First-principles data

When the band of the bend of OH bonded to Hf and Si (the lower in wavenumber of 2 such; one mode per cell) at the reacting site before the step Hf-O-H* + ZnEt2 → Hf-O-ZnEt* + C2H6 (earlier: HfCl4 binds at O-H and loses Cl as HCl, then H2O replaces the grafted group's Cl with OH, releasing HCl (three times)) on α-cristobalite SiO2(101) with a single-silanol density of 4.9 nm⁻² (cell area 1.6 nm²) is calculated with PBEsol (remark: not checked against measurements; less sure, as it couples to atoms that were held; rough, from few k-points), the infrared band strength per cell, summed over the two in-plane axes is 120 km/mol.